DFT results

Mg3CdTe4 in P-43m by r²SCAN+rVV10 -> atomic volume 33.7 Å^3/atom